Calculated properties

Compound	System	Functional	Remark	Transition level above valence band of In0.5Ga0.5As (-1/-2) [eV]
In-vacancy defect near the interface between Al2O3 and In0.5Ga0.5As(110)	2.6 Å into the In0.5Ga0.5As from interface 2, the lower (110) face of In0.5Ga0.5As against Al2O3, at a site bonded to 4 As	TASK	one site in one model; one charge is only metastable; includes a wider rearrangement of the stack; the carrier is trapped on other atoms nearby; the defect moves or rebonds away from this site; not converged with the cell's size; an unsure charge correction; the same calculation in HSE06 missed its lab check	1.06